First-principles data

W2MoN3 (Amm2), under biaxial strain of -1% in the (001) plane | DFT-r2SCAN | DOS within ~0.2 eV of E_F 0.491 states/eV per atom | mean biaxial stress (tension positive) -8.451 GPa
magnesium oxide (F-43m) | DFT (LDA) | G_H 47.47 GPa | aggregate Young's modulus Y (VRH) 127.2 GPa | elastic constant C11 158.2 GPa | elastic constant C12 118.7 GPa | elastic constant C44 84.18 GPa; vs observed: MgO (Fm-3m): Young's modulus = 305 GPa (ceramic); MgO (periclase, Fm-3m): shear modulus = 130.8 GPa (298 K)
Re2MoO9 (Cmmm) | PW91 | ΔE_f -1.85 eV/atom
BaSrZr2O6 (P4/mmm), +3.6% biaxial strain in the (001) plane | DFT-PBEsol | ε_⊥ (normal to the (001) plane) -1.529 %
cubic zinc sulfide, under biaxial strain of +0.5% in the (111) plane | DFT-PBEsol | elastic strain energy 0.433 meV/atom | mean biaxial stress (tension positive) 0.727 GPa
AgCuCoAl (F-43m), under 10 GPa pressure | DFT-PBE | DOS within ~0.2 eV of E_F 0.520 states/eV per atom | average electron speed at the Fermi level 4.896 10⁵ m/s
NaBa3N (P63/mmc), -3% biaxial strain in the (10-10) plane | DFT-PBEsol | DOS within ~0.2 eV of E_F 0.730 states/eV per atom | elastic strain energy 6.637 meV/atom | mean biaxial stress (tension positive) -0.857 GPa
TiWN (P4/nmm) | PET-OMAD-S (machine-learned potential) | bulk elastic modulus 215 GPa
ordered Ba0.5Ca0.5TiO3 (I4mm) | GW (G0W0 from PBE) | theoretical lowest direct bandgap 3.808 eV
tungsten mononitride (P-6m2), at the lattice parameters of NbN | DFT-PBE | DOS within ~0.2 eV of E_F 0.545 states/eV per atom | average electron speed at the Fermi level 6.585 10⁵ m/s
ordered Cs0.5K0.5GeCl3 (P4/mmm) | HSE06@PBE | theoretical lowest direct bandgap 1.069 eV
CsTiSSe (Pmm2) | DFT-PBE | atomic volume 34.0 Å³ per atom
ordered AlP0.375As0.625 (R3m), under biaxial strain of +2% in the (0001) plane | PET-OMAD-S (machine-learned potential) | atomic volume 22.6 Å³ per atom
SrPbRu2O6 (Amm2), +1.6% biaxial strain in the (001) plane | DFT-PBEsol | longest center-to-vertex distance in the Ru coordination polyhedron 2.053 angstrom | ε_⊥ (normal to the (001) plane) -1.688 %
CSi7 (Amm2), -0.5% uniaxial deformation along [010] | GFN1-xTB (tight binding) | DOS within ~0.2 eV of E_F 0.127 states/eV per atom | elastic strain energy 0.209 meV/atom | uniaxial normal stress (compression negative) -0.725 GPa
B2NSb (C2/m) | rev-vdW-DF2 (remark: doubtful: the cells may differ in a second way, such as a distortion that only some of them made, so their differences needn't come from the stated change) | DOS within ~0.2 eV of E_F 0.079 states/eV per atom
GeSi7 (R3m), -1% biaxial strain in the (0001) plane | GFN1-xTB (tight binding) | hole conductivity effective mass (directional harmonic mean) 0.290 m_e | elastic strain energy 2.493 meV/atom | mean biaxial stress (tension positive) -1.827 GPa
RuCoAl2 (P4/mmm), under 6 GPa pressure | DFT-PBEsol (remark: without LO-TO splitting) | highest-frequency Γ mode without LO–TO splitting 405 cm⁻¹
Sr2H3I (P-3m1), -1% uniaxial deformation along [1-100] | DFT-PBE | theoretical energy gap 2.05 eV
YSi2NbO8 (I-4m2) | DFT-PBEsol (remark: doubtful) | electron effective mass 2.08 m_e
ordered Si0.5Ge0.5 (P63mc) | GW (G0W0 from PBE) (remark: doubtful: the step to a band edge, which was taken from another method's bands, may not hold here) | theoretical lowest direct bandgap 0.957 eV
Zn2TiGeO6 (R3) | MACE-MPA-0+D3(BJ) (machine-learned potential) | elastic constant C44 30.81 GPa | Voigt-Reuss-Hill Poisson ratio ν_VRH 0.363 | polycrystalline longitudinal elastic wave velocity v_l 6.545 km s⁻¹ | transverse elastic wave velocity in the polycrystal 3.035 km s⁻¹ | Debye temperature from elastic constants 467.8 K
GeSiN2O (Cm), under biaxial strain of +3% in the (001) plane | DFT-PBE | atomic volume 13.9 Å³ per atom
Hf3NbO8 (Amm2), under biaxial strain of +2.25% in the (001) plane | DFT-r2SCAN (remark: doubtful) | DOS within ~0.4 eV of E_F 0.295 states/eV per atom